## HfZrO (P31m)
r2SCAN meta-GGA results
elastic shear modulus: 104 GPa
Young modulus: 261 GPa

## Pd₃Ni₂ (P4/m, no. 83)
r2SCAN meta-GGA results
mean atomic volume: 13.4 A^3/atom

## Lu₂CaO₄ (Fd-3m, no. 227), temperature: 300
HSE06 hybrid DFT results
largest eigenvalue of the κl tensor at 300 K (HSE06 + BTE): 14.85 W/mK
HSE06-BTE average κ_lat at 300 K with no isotope scattering: 14.87 W/mK
4-phonon scattering normalised by total scattering for heat-transporting modes at 300 K (phonon Boltzmann equation, HSE06 hybrid DFT): 3.3 %
cutoff MFP giving half of the total lattice thermal conductivity at 300 K by the BTE with the HSE06 hybrid functional: 173.4 nm
phonon thermal conductivity along a at 300 K from the BTE with HSE06 force constants: 14.85 W/mK
b-axis lattice thermal conductivity at 300 K (HSE06, phonon BTE): 14.85 W/mK

## ZnCuLi₄Si₂ (P-6m2, no. 187)
r2SCAN meta-GGA results
E_f: -0.28 eV per atom